Formula; Space group; Case; Functional; Remark; Result
Al1 As1 Ga1 P1; R3m, rhombohedral; -; r2SCAN with spin–orbit coupling; -; undoped carriers of each sign (900 K) 3.8e+15 per cm³
Cd1 Te2 Zn1; R3m, rhombohedral; -; HSE06 with spin–orbit coupling; -; "undoped Seebeck coefficient (a, 900 K) -455 μV/K; undoped Seebeck coefficient (c, 900 K) -560 μV/K"
Mo1 Se6 Te2 W3; P-6m2, hexagonal; at 300 K; r2SCAN+rVV10; -; "frequency below which heat is carried in 100 nm grains (50%) 79 cm-1; frequency below which heat is carried in 100 nm grains (90%) 118 cm-1"
Hf3 In3 Rh2; P-62m, hexagonal; -; PBEsol with spin–orbit coupling; -; "plasma energy (a) 2.5 eV; plasma energy (c) 5.0 eV"
RhSi3P3; P21; -; DFT-r2SCAN; signs depend on the cell's orientation; "ions' part of the Pockels coefficient (r22) -0.05 pm/V; ions' part of the Pockels coefficient (r41) -0.07 pm/V; ions' part of the Pockels coefficient (r63) 0.00 pm/V; ions' part of the Pockels coefficient (r52) 0.00 pm/V; ions' part of the Pockels coefficient (r12) 0.06 pm/V; ions' part of the Pockels coefficient (r32) 0.03 pm/V"
Co1 Cu1 Ge1 S4; Imma, orthorhombic; at 300 K; DFT-r2SCAN; -; "frequency below which heat is carried in 100 nm grains (50%) 78 cm-1; frequency below which heat is carried in 100 nm grains (90%) 194 cm-1"
Ba1 Mn1 O8 S2; R-3, rhombohedral; -; r2SCAN+U; -; magnetic moment 0.42 μB per atom
zirconium(IV) fluoride; P-1, triclinic; -; DFT-r2SCAN; -; isochoric specific heat at 298 K 0.611 J/(g K)
Ca3 P4 Si2; P2_1/c, monoclinic; -; DFT-r2SCAN; -; "rms displacement along one axis at 0 K (Ca) 0.052 Å; rms displacement along one axis at 0 K (Si) 0.048 Å; rms displacement along one axis at 0 K (P) 0.050 Å"
MgGaVO4; P4122; -; r2SCAN+U and HSE06; -; "largest longitudinal e 0.00 C/m²; largest longitudinal d 0.0 pC/N; largest shear d 0.1 pC/N; size of hydrostatic d 0.0 pC/N; largest longitudinal g 0.0 mV m/N; largest thickness coupling k2 0.0 %"
α-RhBi2; -; -; r2SCAN with spin–orbit coupling; The undoped crystal's own electrons and holes change the coefficient by 10 μV/K or more up to 10²⁰ per cm³ at 300 K, up to 10²¹ at 600 K and up to 10²¹ at 900 K, and the second set's often at heavier doping and lower temperature too. Those values, of which some even have their sign reversed, hang on the overlap, and on giving electrons and holes the same relaxation time. HSE06 gives these bands no gap; "undoped conductivity over relaxation time (third, 300 K) 9.0 ×10¹⁸ per Ω m s; undoped conductivity over relaxation time (third, 600 K) 16 ×10¹⁸ per Ω m s; undoped conductivity over relaxation time (third, 900 K) 27 ×10¹⁸ per Ω m s"
Al5 Co6 Mn1; Cmmm, orthorhombic; -; DFT-r2SCAN; -; "rms displacement along one axis at 0 K (Mn) 0.037 Å; rms displacement along one axis at 0 K (Co) 0.037 Å; rms displacement along one axis at 0 K (Al) 0.045 Å"
Pd1 Ti4 Zn1; P4/mmm, tetragonal; -; DFT-r2SCAN; -; "root mean square Fermi speed 0.33 ×10⁶ m/s; coupling weighted logarithmic mean phonon energy 17 meV; coupling weighted root mean square phonon energy 22 meV; lambda times mean square phonon energy 190 meV²; phonon energy below which half of lambda lies 17 meV; highest phonon energy 39 meV"
Ba2 Bi1 Mg1 Sb1; Cmc2_1, orthorhombic; positive charge carriers (holes); HSE06 with spin–orbit coupling; -; "Seebeck coefficient at 300 K (doping 1e+18 per cm³) 392 μV/K; Seebeck coefficient at 300 K (doping 1e+19 per cm³) 213 μV/K; Seebeck coefficient at 300 K (doping 1e+20 per cm³) 90 μV/K; Seebeck coefficient at 300 K (doping 1e+21 per cm³) 18 μV/K"
Ag3 As2 K3; R-3m, rhombohedral; at 300 K; r2SCAN+rVV10; -; "cubic forces at classical thermal displacements percent of harmonic 25; four phonon percent of heat carrying phonons scattering 14; tunnelling percent of conductivity 13"
Ni2 O7 P1 V1; Cm, monoclinic; at 300 K; r2SCAN+U; -; "cubic forces at classical thermal displacements percent of harmonic 14; four phonon percent of heat carrying phonons scattering 10; tunnelling percent of conductivity 10"